With HSE06 on r²SCAN geometries, we obtain for an O atom (bonded to 1 In and 3 Zn; 3.66 Å from the defect) at an O vacancy (charge +2; the missing O was bonded to 2 Ga and 2 Zn; nearest metals Ga at 2.1 Å, Zn at 2.2 Å, Zn at 2.3 Å, Ga at 2.3 Å and In at 3.4 Å) in amorphous InGaZnO$_{4}$ quenched at 3 K/ps (remark: such values missed their lab check; a learned potential made the glass) a ¹⁷O quadrupolar coupling constant C_Q of 1.47 MHz.
With r²SCAN, we obtain for an O atom (bonded to 2 In and 1 Ga; 3.39 Å from the defect) at interstitial H (charge -1; as a hydroxyl; nearest metals Ga at 2.7 Å, Zn at 2.7 Å, In at 2.9 Å, In at 2.9 Å and In at 3.1 Å) in amorphous indium gallium zinc oxide with an atomic ratio of In:Ga:Zn = 2:2:1 (remark: such values missed their lab check; a learned potential made the glass; metals trap two of the electrons, and in HSE06 such forms are almost never as stable as charge +1) a ¹⁷O quadrupolar coupling constant C_Q of 5.94 MHz and an electric-field-gradient (EFG) asymmetry η of 0.21.
With LAK on r²SCAN geometries, we obtain for an O atom (bonded to 2 In and 1 Zn; 3.44 Å from the defect) at interstitial H (charge +1; as a hydroxyl; nearest metals In at 2.4 Å, In at 2.5 Å, In at 2.6 Å, In at 2.8 Å and In at 3.3 Å) in a-InZnO (In:Zn = 5:1) (remark: such values missed their lab check; a learned potential made the glass) a ¹⁷O quadrupolar coupling constant C_Q of 3.89 MHz.
With r²SCAN, we obtain for an O atom (bonded to 4 In; 3.12 Å from the defect) at interstitial H (charge +1; as a hydroxyl; nearest metals Zn at 2.5 Å, Ga at 2.5 Å, In at 2.6 Å, Ga at 2.7 Å and In at 2.8 Å) in amorphous indium gallium zinc oxide with an atomic ratio of In:Ga:Zn = 2:1:1 (remark: such values missed their lab check; a learned potential made the glass) a ¹⁷O quadrupolar coupling constant C_Q of 2.48 MHz and an electric-field-gradient (EFG) asymmetry η of 0.55.
Calculations on an O atom (bonded to 2 In and 2 Zn; to 2 In and 1 Zn without the defect; 2.65 Å from the defect) at interstitial H (charge -1; as H on metal; nearest metals In at 1.8 Å, In at 2.1 Å, In at 2.7 Å, Zn at 3.1 Å and Zn at 3.4 Å) in amorphous In-Zn oxide (In:Zn = 2:1) with LAK on r²SCAN geometries (remark: such values missed their lab check; a learned potential made the glass; usually not the lowest form at this charge; the sign means little, as η is near 1) yield a ¹⁷O quadrupolar coupling constant C_Q of -2.48 MHz.
Calculations on an O atom (bonded to 1 In and 2 Ga; 2.74 Å from the defect) at an O vacancy (charge 0; the missing O was bonded to 3 Ga; nearest metals Ga at 1.4 Å, Ga at 1.5 Å, Ga at 2.3 Å, Ga at 2.7 Å and Ga at 3.4 Å) in a-InGaO (In:Ga = 1:5) with HSE06 on r²SCAN geometries (remark: such values missed their lab check; a learned potential made the glass; includes a lasting rearrangement of the glass) yield a ¹⁷O quadrupolar coupling constant C_Q of 5.57 MHz.
With HSE06 on r²SCAN geometries, we obtain for an O atom (bonded to 2 In and 1 Zn; 2.81 Å from the defect) at interstitial H (charge -1; as H on metal; nearest metals Zn at 1.7 Å, In at 1.9 Å, Zn at 2.5 Å, Zn at 3.2 Å and In at 3.3 Å) in a-InZnO (In:Zn = 1:1) (remark: such values missed their lab check; a learned potential made the glass; usually not the lowest form at this charge) a ¹⁷O quadrupolar coupling constant C_Q of 5.05 MHz.
Calculations on an O atom (bonded to 4 In; 2.74 Å from the defect) at interstitial H (charge -1; as H on metal; nearest metals Zn at 1.7 Å, In at 2.0 Å, In at 2.8 Å, In at 3.0 Å and Zn at 3.1 Å) in amorphous indium gallium zinc oxide with an atomic ratio of In:Ga:Zn = 5:1:6 with HSE06 on r²SCAN geometries (remark: such values missed their lab check; a learned potential made the glass; usually not the lowest form at this charge) yield a ¹⁷O quadrupolar coupling constant C_Q of 1.83 MHz.
With r²SCAN, we obtain for an O atom (bonded to 3 In and 1 Zn at 1.99 to 2.34 Å) in amorphous indium gallium zinc oxide with an atomic ratio of In:Ga:Zn = 5:1:3 (sample 4, generated by quenching, no defect introduced) (remark: such values missed their lab check; a learned potential made the glass) a ¹⁷O quadrupolar coupling constant C_Q of -1.87 MHz and an electric-field-gradient (EFG) asymmetry η of 0.88.
Calculations on an O atom (bonded to 2 In and 1 Ga; 3.68 Å from the defect) at interstitial H (charge +1; as a hydroxyl; nearest metals Ga at 2.4 Å, In at 2.7 Å, Ga at 2.8 Å, In at 2.9 Å and In at 3.1 Å) in a-InGaO (In:Ga = 1:1) with LAK on r²SCAN geometries (remark: such values missed their lab check; a learned potential made the glass; includes a lasting rearrangement of the glass) yield a ¹⁷O quadrupolar coupling constant C_Q of 5.59 MHz.
With LAK on r²SCAN geometries, we obtain for an O atom (bonded to 2 Ga and 1 Zn; 3.13 Å from the defect) at an O vacancy holding one H (charge -1; as H on metal; the missing O was bonded to 2 In and 1 Ga; nearest metals Ga at 1.8 Å, In at 1.8 Å, In at 2.0 Å, Ga at 3.2 Å and Ga at 3.2 Å) in amorphous In-Ga-Zn oxide (In:Ga:Zn = 1:3:2) (remark: such values missed their lab check; a learned potential made the glass; it may ionize in a larger cell; metals trap two of the electrons, and in HSE06 such forms are almost never as stable as charge +1) a ¹⁷O quadrupolar coupling constant C_Q of 4.52 MHz.
With r²SCAN with semicore states, we obtain for an O atom (bonded to 2 In and 1 Ga at 1.85 to 2.17 Å) in amorphous indium gallium zinc oxide with an atomic ratio of In:Ga:Zn = 4:1:1 (sample 4, generated by quenching, no defect introduced) (remark: such values missed their lab check; a learned potential made the glass) a ¹⁷O quadrupolar coupling constant C_Q of 5.10 MHz.
Calculations on an O atom (bonded to 4 Zn at 1.93 to 2.01 Å) in a-InZnO (In:Zn = 1:3) (sample 2, generated by quenching, no defect introduced) with LAK on r²SCAN geometries (remark: such values missed their lab check; a learned potential made the glass) yield a ¹⁷O quadrupolar coupling constant C_Q of 2.03 MHz.
With HSE06 on r²SCAN geometries, we obtain for an O atom (neighbours Ga at 1.81 Å (which has 4 O), Zn at 1.88 Å (4 O), Zn at 1.91 Å (4 O); 2.96 Å from the defect) at an O vacancy (charge +2; the missing O was bonded to 1 Ga and 3 Zn; nearest metals Zn at 2.0 Å, Zn at 2.5 Å, Zn at 2.7 Å, Ga at 2.8 Å and Ga at 3.1 Å) in amorphous indium gallium zinc oxide with an atomic ratio of In:Ga:Zn = 1:3:6 (remark: such values missed their lab check; a learned potential made the glass; includes a lasting rearrangement of the glass; the sign means little, as η is near 1) a ¹⁷O quadrupolar coupling constant C_Q of 4.47 MHz and an electric-field-gradient (EFG) asymmetry η of 0.92.
With r²SCAN with semicore states, we obtain for an O atom (bonded to 1 Ga and 3 Zn at 1.90 to 2.13 Å) in amorphous In-Ga-Zn oxide (In:Ga:Zn = 2:1:2) (defect-free, quenched sample 3) (remark: such values missed their lab check; a learned potential made the glass) a ¹⁷O quadrupolar coupling constant C_Q of 1.90 MHz.
With LAK on r²SCAN geometries, we obtain for an O atom (bonded to 1 In, 2 Ga and 1 Zn at 1.93 to 2.23 Å) in amorphous indium gallium zinc oxide with an atomic ratio of In:Ga:Zn = 3:1:1 (sample 1, generated by quenching, no defect introduced) (remark: such values missed their lab check; a learned potential made the glass) a ¹⁷O quadrupolar coupling constant C_Q of -2.04 MHz.